Simulation summary

subsurface interstitial C under the Ni-terminated δ-Ni2Si(100) surface, axes b < a < c, 1.9 C atoms/nm², most stable site up to 2.15 Å deep
functional: BEEF-vdW on rescaled rev-vdW-DF2 geometries
remark: the same calculation in rev-vdW-DF2 missed its lab check on pure metals
energy relative to C on the surface: 0.48 eV